Calculated properties

At the G0W0@ωB97X-D3(BJ)//ωB97X-D3(BJ) level, gaseous HCN (name: hydrogen cyanide) (remark: not checked against measurements) shows a binding energy of occupied level 3 (counted from the highest, with levels of like energy grouped) of 20.7 eV and a binding energy of occupied level 4 (counted from the highest, with levels of like energy grouped) of 29.1 eV.